{"formula": "AgAl6", "sg": "R-3m", "xc": "PET-MAD-S 1.6 (machine-learned potential)", "mean atomic volume [Å3/atom]": 16.1}
{"formula": "Cd3S2Se", "sg": "Immm", "xc": "sX-LDA", "calculated width of the largest electronic gap close to E_F [eV]": 0.491, "calculated occupied-unoccupied gap [eV]": 0.491}
{"formula": "AuAg8", "sg": "I4/mmm", "case": "(100) surface, 4.3 Å thick", "xc": "EAM (force field)", "specific surface energy [J/m^2]": 1.08}
{"formula": "Ca2YGa6", "case": "(10-10) surface slab, ~13 Å slab cut parallel to {11-20} of the hexagonal parent structure, with Sc occupying the outermost Ca sites", "xc": "PBEsol", "electronic density of states near the Fermi level (within about 0.2 eV) [states/eV per atom]": 0.575}